First-principles data

According to rev-vdW-DF2, CH$_3$CH(CH)CH$_3$* dissociation to CH$_3$CH(C)CH$_3$* + H* on the NiAl(110) surface exposing both Al and Ni has a TS C···H distance (bond cleavage) of 1.59 angstrom, a magnitude of the imaginary frequency at the transition state in the rigid-slab approximation of 721 cm-1, a transition-state net Bader charge of the adsorbate of -1.16 e and a zero-point vibrational energy correction to the forward reaction barrier of -0.12 eV.

According to CCSD(T)//ωB97X-D3(BJ), the gas-phase ion-pair formation e⁻ + SiMeCl2 → SiCl2⁻ + CH3⁺ + e⁻ (remark: not checked against measurements) has a 0 K thermochemical threshold energy of 10.64 eV.

At the HSE06 ΔSCF level, a Si atom (bonded to 3 O at 1.62 Å and 1 Si at 2.44 Å; 1.1 Å from the defect's centre; 2.3 Å into the amorphous SiO2 from the interface) at an O vacancy (charge 0; 1.4 Å into the amorphous SiO2 from the interface) in a stack of structural model 2 of SiO$_2$ on (001)-oriented Si (remark: atoms' shifts narrowly missed their lab check; one small model of the interface; the frozen core made Si's shifts 12% too large in test molecules; includes this model's interface dipole) shows a Si 2p XPS chemical shift from the mean binding energy inside the defect-free silicon of 2.96 eV.

At the DFT-r2SCAN level, a Ga atom (bonded to 4 O; 3.25 Å from the defect) at interstitial H (charge -1; as H on metal; nearest metals Ga at 1.5 Å, Ga at 2.0 Å, Ga at 3.2 Å, Zn at 3.3 Å and Ga at 3.6 Å) in amorphous Ga-Zn oxide (Ga:Zn = 5:1) (remark: not checked against measurements; a learned potential made the glass; usually not the lowest form at this charge; includes a lasting rearrangement of the glass; without the cell's charged background, about 0.2 eV higher per unit of positive charge; with the core hole its sign may differ) shows a Ga 1s BE shift (initial state only) vs. mean Ga BE of the defect-free film of -0.28 eV and an initial-state Ga 1s core-level shift (CLS) from the same atom's binding energy in the pristine structure of 0.16 eV.

At the r²SCAN-D4//ωB97X-D3(BJ) level, the gas-phase dissociation Si(nPr)(OMe) → Si(nPr) + OCH3 (remark: not checked against measurements) shows a bond dissociation energy (BDE) at 0 K of 4.42 eV.

According to HSE06 (relaxed in HSE06), interstitial F in a non-crystalline In-Ga-Zn mixed oxide (In:Ga:Zn = 2:2:1 by moles of metal) (fluoride site at q = -1, bond lengths F–Zn 2.05 Å, F–In 2.25 and 2.30 Å, Fermi level at the CBM, relative to ½F$_2$) (remark: a learned potential made the glass; not checked against measurements; one site in one model) has a ΔE$_f$ (charge -1) of -3.89 eV.

According to ωB97M-V//r²SCAN+rVV10, the reaction O-H* + Si(nPr)(OMe)3 → O-Si(nPr)(OMe)2* + MeOH (first ligand exchange) on α-cristobalite SiO$_2$(101) terminated by 4.9 non-geminal single silanol groups per nm² (surface supercell of 1.63 nm²) (remark: r2SCAN+rVV10 missed its lab check on barriers; a higher saddle may lie on the way) has an E$_a$ (relative to the adsorbed state) of 1.11 eV, an E$_{TS}$ relative to separated reactants of 0.05 eV and a reverse activation energy from the adsorbed products of 1.28 eV.

According to LAK on r²SCAN geometries, an O atom (bonded to 2 In and 2 Zn at 1.92 to 2.17 Å) in low-density a-InGaZnO$_4$ (ρ = 5.24 g/cm³) (melt-quench model no. 6, without defects) (remark: such values missed their lab check; a learned potential made the glass) has a ¹⁷O NMR quadrupolar coupling parameter C_Q of 3.15 MHz.